DFT (r2SCAN) gives Ni8MoV in P4/m a transverse elastic wave velocity in the polycrystal of 3.219 km/s and a θD^el of 482.0 K.
DFT-PBEsol gives Ag2W2ZrHf in Imma a transverse elastic wave velocity in the polycrystal of 2.237 km/s and a θD^el of 286.9 K.
SevenNet-0 (machine-learned potential) predicts that Ag4SiGeTe6 in Cm has a transverse elastic wave velocity in the polycrystal of 1.152 km/s and a θD^el of 122.6 K.
PET-OMat-S (machine-learned potential) predicts that Ag3CdCa4 in Im-3m has a transverse elastic wave velocity in the polycrystal of 1.815 km/s and a θD^el of 202.2 K.
PET-OMat-S (machine-learned potential) gives Cd3ZnHf2Mg2 in Fmmm a transverse elastic wave velocity in the polycrystal of 1.959 km/s and a θD^el of 238.7 K.
SevenNet-0 (machine-learned potential) gives IrCo7Ge8 in R3 a transverse elastic wave velocity in the polycrystal of 1.825 km/s and a θD^el of 261.8 K.
PET-OMat-S (machine-learned potential) gives Al5P2Sb3 in Imm2 a transverse elastic wave velocity in the polycrystal of 3.079 km/s and a θD^el of 343.8 K.
PET-OMat-S (machine-learned potential) predicts that CoFe4Mn6Ge in Amm2 has a transverse elastic wave velocity in the polycrystal of 3.122 km/s and a θD^el of 457.8 K.
MACE-MPA-0 (machine-learned potential) gives PdNi5Co2 in Pm a transverse elastic wave velocity in the polycrystal of 3.231 km/s and a θD^el of 474.5 K.
MACE-MPA-0 (machine-learned potential) gives Sn4PtNiFe2Nb4 in I-4 a transverse elastic wave velocity in the polycrystal of 2.766 km/s and a θD^el of 350.1 K.
DFT (r2SCAN) gives SnGe8C in Cm a transverse elastic wave velocity in the polycrystal of 3.141 km/s and a θD^el of 372.3 K.
PET-OMat-S (machine-learned potential) gives Au9Cu2Ag in Cmmm a transverse elastic wave velocity in the polycrystal of 0.995 km/s and a θD^el of 131.3 K.
SevenNet-l3i5 (machine-learned potential) gives InScKCsO4 in P-1 a transverse elastic wave velocity in the polycrystal of 2.866 km/s and a θD^el of 378.1 K.
DFT (r2SCAN) predicts that ScLu3Ge4 in Cm has a transverse elastic wave velocity in the polycrystal of 2.652 km/s and a θD^el of 319.5 K.
DFT (r2SCAN) predicts that Mn2LiNa3Br4Cl4 in Pm has a transverse elastic wave velocity in the polycrystal of 1.958 km/s and a θD^el of 220.4 K.
PET-MAD-S 1.6 (machine-learned potential) gives AuMgBaSiGe in C2221 a transverse elastic wave velocity in the polycrystal of 2.458 km/s and a θD^el of 286.5 K.